r2SCAN gives Mn4FeAs4 in I4/m a magnetization M of 0.0 Bohr magnetons per atom.
r2SCAN gives BaSnO2 in Cc a magnetization M of 0.0 Bohr magnetons per atom.
r2SCAN predicts that Ni3H4 in Pm-3m has a magnetization M of 0.0 Bohr magnetons per atom.
r2SCAN gives Ti4MoAl in P3m1 a magnetization M of 0.6 Bohr magnetons per atom.
r2SCAN predicts that LaAcBe2O5 in Cc has a magnetization M of 0.0 Bohr magnetons per atom.
PBEsol predicts that CaYNi2H6 in Fm-3m has a magnetization M of 0.0 Bohr magnetons per atom.
r2SCAN gives Tl2CdSnS4 in I-42m a magnetization M of 0.0 Bohr magnetons per atom.
r2SCAN gives Zr2CN in Fd-3m a magnetization M of 0.0 Bohr magnetons per atom.
PBEsol gives Mg2PtAuSnSb in R3m a magnetization M of 0.0 Bohr magnetons per atom.
r2SCAN gives Mn3Sb in Cmcm a magnetization M of 0.0 Bohr magnetons per atom.
r²SCAN+rVV10 gives Sr7LaO8 in Fm-3m a magnetization M of 0.0 Bohr magnetons per atom.
r²SCAN+U predicts that La3Mo4O12 in P1 has a magnetization M of 0.0 Bohr magnetons per atom.
r²SCAN+rVV10 predicts that ordered W0.25Mo0.75Se2 in P-6m2 has a magnetization M of 0.0 Bohr magnetons per atom.
r2SCAN predicts that Ti2Nb2In in R-3m has a magnetization M of 0.0 Bohr magnetons per atom.
r2SCAN gives FePdP in P-62m a magnetization M of 0.0 Bohr magnetons per atom.
r2SCAN gives Ba7Ru2O12 in P21212 a magnetization M of 0.0 Bohr magnetons per atom.
r2SCAN predicts that AcB4 in P4/mbm has a magnetization M of 0.0 Bohr magnetons per atom.
r2SCAN predicts that Mg2TiO3 in P31m has a magnetization M of 0.0 Bohr magnetons per atom.
r²SCAN+D4 gives Ga3AlTeSe3 in P3m1 a magnetization M of 0.0 Bohr magnetons per atom.
HSE06 gives Ag2PdPtS4 in Pbam a magnetization M of 0.0 Bohr magnetons per atom.
r²SCAN+rVV10 predicts that ZnInNS in Pmn21 has a magnetization M of 0.0 Bohr magnetons per atom.
r²SCAN+U gives Bi2MnHfO6 in R3 a magnetization M of 0.0 Bohr magnetons per atom.
HSE06 gives Cu3Ag3Sn4Si6P12 in C2 a magnetization M of 0.0 Bohr magnetons per atom.
r2SCAN predicts that ordered Ge0.25Si0.75C in P-4m2 has a magnetization M of 0.0 Bohr magnetons per atom.